DFT results

According to BLYP, a (112̄0)-oriented hcp Ag surface in P6₃/mmc (slab thickness = 7.2 Å) (remark: doubtful: it includes the strain energy of another functional's geometry) has a surface energy of 0.40 J/m². Experimentally, Ag (Fm-3m) has a mean surface energy of 1.14 J/m² (crystal-vapor).
According to DFT (PBE), Ga-site Ti (Ti_Ga) in ordered Al₀.₇₅Ga₀.₂₅N in Pm3̄m (substituted fraction x = 1/4) has a net spin moment of the cell of 1 μB and a largest spin moment on one atom of 0.681 μB.
According to DFT (PBEsol), a (001) slab of wilkmanite (Ni₃Se₄) in C2/m (slab thickness = 15.8 Å) has a surface energy of 1.04 J/m².
According to DFT (PBEsol), ordered HfTi₂Si₀.₅Ge₀.₅O₈ in I222 has a mean distance from Si to its 6 nearest neighbours of 1.806 Å.